DFT results

Formula  Symmetry  Theory  Remark  E_f [eV/atom]
BaZn2O3  #71  PBEsol  -  -1.87
EuHBr  #129  PET-OMat-S (machine-learned potential)  -  -1.44
WSSe  Pnma  r2SCAN+D3(BJ)  -  -0.81
Zr3TiCo4Ni4Zn4  #121  PBEsol  -  -0.35
SnSi7GeC  #8  mBEEF  doubtful: it includes the strain energy of another functional's geometry  0.21
Ag2H2F5  #71  optPBE-vdW  doubtful: it includes the strain energy of another functional's geometry  -1.35
Ta4C2Se3S  Pm  HSE06+D3(BJ)  -  -0.99
Pt5PdTe4S8  #1  r2SCAN+D3(BJ)  -  -0.41
Ca4AgCuN2  Amm2  r2SCAN+SOC  doubtful: it includes the strain energy of another functional's geometry  -0.63
TiWB2  Amm2  HSE06  doubtful: it includes the strain energy of another functional's geometry  -0.87
ordered Ta0.25Nb0.75S2  #71  PET-OMAD-S (machine-learned potential)  -  -0.97
Li4Pb2SnGeS4Se4  #3  vdW-DF3-opt1  doubtful: it includes the strain energy of another functional's geometry  -0.84
In8Ga4Sb9P3  #42  HSE06  doubtful: it includes the strain energy of another functional's geometry  -0.23
Zr6SiGe5  #5  LDA  doubtful: it includes the strain energy of another functional's geometry  -0.92
SrCu2In5  #12  MACE-MPA-0 (machine-learned potential)  -  -0.18
Fr4NaLi3Te4  #121  HSE06  -  -1.12